formula & space group & case & theory & remark & result \\
\hline
Co$_3$Pd$_2$ (110) surface & I4/mmm & 3.7 Å film & PBEsol & - & net moment 1.29 μB per atom \\
hcp copper (0001) surface & - & 19.1 Å film & PBE+D3(BJ) & - & density of states within about 0.2 eV of the Fermi level 0.335 states/eV per atom \\
Pt2S2SeTe & Cm & (010) surface, 5.6 Å film & PBE & - & work function 5.29 eV \\
ordered PtGe$_{0.5}$Si$_{0.5}$ & Pmma & - & rev-vdW-DF2 & - & density of states within about 0.2 eV of the Fermi level 0.185 states/eV per atom \\
PdPtS$_2$ & I4$_1$22 & - & revTPSS & - & volume 18.6 Å³ per atom \\
CN$_2$Ti$_3$ & P-3m1 & - & PBEsol & - & volume 9.5 Å³ per atom \\
cuprite (red copper oxide) & - & Zn$_\text{Cu}$, 1 in 16 & PBEsol & - & substitution energy 0.20 eV \\
Fe2CoPd & P4/mmm & (110) surface, 7.8 Å film & LDA & - & net moment 1.96 μB per atom \\
monoclinic niobium(IV) telluride (010) surface & C2/m & 7.2 Å film & PBEsol & - & work function 4.92 eV \\
orthorhombic tridymite (silicon(IV) oxide) & C222$_1$ & neutral V$_\text{O}$ (site 2 of 3), 36-atom cell & PBE & - & mean outward shift of the defect site's first shell of neighbours -0.449 Å; largest shift of a host atom 0.882 Å \\
ordered W$_{0.5}$Mo$_{0.5}$S$_{1.75}$Se$_{0.25}$ & P3m1 & neutral V$_\text{Mo}$ (site 1 of 2), 36-atom cell, from the pure elements & r2SCAN+D3(BJ) & - & defect formation energy 7.09 eV \\
PtSSe$_3$Sn & Pm & freestanding sheet, 4 layers & HSE06 & - & computed band gap 0.65 eV \\
Ti3W3Sb2 & R32 & - & PBEsol & - & lattice constant a 7.187 Å; lattice constant c 8.795 Å \\
AlCr$_2$O$_6$V & R3 & - & PBE+U & not the ground state & largest spin moment on one atom 3.062 μB \\
CGeSi$_2$ & R3m & neutral V$_\text{C}$, 28-atom cell & LDA & doubtful & density of states within about 0.4 eV of the Fermi level 0.197 states/eV per atom \\
GaIn$_2$P$_3$ & Imm2 & - & PET-OMAD-S (machine-learned potential) & - & volume 23.5 Å³ per atom \\